Compound; Space group; System; Method; Remark; Result
La3BiTe2; C2/m; -; PET-OMAD-S (machine-learned potential); doubtful: this method may have relaxed the cell to another structure than the given one; "shear modulus (Hill average) 15.81 GPa; Young's modulus (Hill average) 43.20 GPa"
Sr3SiO; Pnma; Sn substituting for Si, 1 in 8; PET-OMat-S (machine-learned potential); -; substitution energy -0.80 eV
ScAg₈(110) surface; I4/mmm; 12.2 Å thick layer; optB88-vdW; doubtful: it includes the strain energy of another functional's geometry; surface energy 0.94 J/m2
K₂CdTiO₄; I4̄; Hf_{Ti} defect, 1/4 substitution; DFT-r2SCAN; -; "lattice constant a 5.924 Å; mean distance from the doped site to its 4 nearest neighbours 1.947 Å; change in volume per atom 1.852 %"
Zr₂Fe₂In; P4/mbm; -; DFT-HSE06; -; "density of states within about 0.4 eV of the Fermi level 0.553 states/eV per atom; spin polarisation near the Fermi level -5.20 %; largest spin moment on one atom 2.752 μB"
MnRh5In4; P4/mmm; -; MACE-MPA-0 (machine-learned potential); -; volume 16.4 Å³/atom
Pb2SnS2Se; P-3m1; -; SevenNet-l3i5 (machine-learned potential); without LO-TO splitting; highest zone-center phonon frequency 242 cm-1
ordered Mg₀.₂Hg₀.₈S₀.₂Te₀.₈(100) surface; I4̄m2; 9.1 Å thick layer; N12-SX; -; theoretical smallest direct gap 1.259 eV
CoAl₅(101̄0) surface; P3̄m1; 7.3 Å thick layer; DFT-HSE06; -; net magnetic moment 0.27 μB/atom
sphalerite (ZnS); -; Pt_{Zn} defect, 1/16 substitution; DFT-PBEsol; -; substitution energy 3.18 eV
Ti₃Ni₄; R3̄; -; MGGAC; -; density of states within about 0.4 eV of the Fermi level 0.791 states/eV per atom
In₄HgSe₃; Pmn2₁; V_{In}× defect (site 1 of 3), pure-element reservoirs, 32-atom supercell; DFT-HSE06; doubtful: it includes the strain energy of another functional's geometry; formation energy 0.42 eV
LaZnGa₃; P1̄; V_{Zn}× defect, periodic cell with 30 atoms; r2SCAN+SOC; -; density of states within about 0.4 eV of the Fermi level 0.302 states/eV per atom
Au7Ag3; C2/m; -; r2SCAN+SOC; doubtful: it includes the strain energy of another functional's geometry; formation energy -0.06 eV/atom
FePdP; P4/nmm; -; DFT-HSE06; -; density of states within about 0.2 eV of the Fermi level 0.483 states/eV per atom
La₂CuPd₅Ni₄; Cmmm; -; DFT-PBEsol; doubtful: the cell and its end members may not have kept one structure; energy of mixing from LaPd3Ni2 and LaCu3Ni2 in the P6/mmm structure -10.98 meV/atom
CuAl2-type FeGe₂; -; Mg_{Ge} defect, 1/16 substitution; DFT-HSE06; -; "density of states within about 0.4 eV of the Fermi level 0.225 states/eV per atom; spin polarisation near the Fermi level 17.89 %; net spin moment of the cell 15.87 μB; largest spin moment on one atom 2.487 μB"
La₂YNi(110) surface; P4mm; 7.4 Å thick layer; PET-OMat-S (machine-learned potential); -; surface energy 0.66 J/m2
CoB₂SnO₆; R3̄; -; HSEsol; -; "theoretical widest gap near the Fermi level 4.248 eV; theoretical gap between filled and empty levels 4.248 eV; largest spin moment on one atom 2.726 μB"
HfMn; Fd3̄m; Ta_{Hf} defect, 1/12 substitution; DFT-r2SCAN; doubtful; spin polarisation near the Fermi level 6.57 %
Sr5N2Se2; C2/m; -; DFT-HSE06; -; shortest distance between two atoms 2.481 Å
BaSn₂Ge₂; I4/mmm; V_{Ba}× defect, periodic cell with 25 atoms; DFT-HSE06; -; density of states within about 0.4 eV of the Fermi level 0.358 states/eV per atom
L12 TaIr₃(311) surface; -; 3.5 Å thick layer; DFT-r2SCAN; -; surface energy 3.40 J/m2
Ba₂GeO₄; I4/mmm; -; HSEsol; -; theoretical smallest direct gap 4.543 eV
Ti₂MoGe₆(001) surface; C222; 20.1 Å thick layer; DFT-HSE06; -; work function 3.97 eV
ordered Ga₀.₇₅Al₀.₂₅BN₂; P3m1; Si_{B} defect (site 2 of 4), 25% Si-doped; DFT-PBEsol; doubtful; "net spin moment of the cell 0.200 μB; largest spin moment on one atom 0.022 μB"
Hf₆Zr₂Mn; P6̄2m; V_{Hf}× defect (14-fold site), periodic cell with 27 atoms; DFT-r2SCAN; -; density of states within about 0.4 eV of the Fermi level 1.116 states/eV per atom
Y4O; Pm-3m; Hf substituting for Y (12-fold site), 1 in 32; DFT-PBEsol; -; density of states within about 0.4 eV of the Fermi level 1.110 states/eV per atom
Ir₈Pt(100) surface; I4/mmm; 4.1 Å thick layer; DFT-HSE06; -; density of states within about 0.2 eV of the Fermi level 0.881 states/eV per atom
HfTi₂O₆; P1; Liᵢ× defect, pure-element reservoirs, 36-atom supercell; r2SCAN+rVV10; -; formation energy -2.32 eV
TaNb₂O₆(001) surface; P4₂/mnm; 13.1 Å thick layer; r2SCAN+D3(BJ); -; density of states within about 0.2 eV of the Fermi level 0.365 states/eV per atom
WPd₅Cu₄(110) surface; P4/mmm; 7.9 Å thick layer; DFT-HSE06; -; theoretical band gap 0.00 eV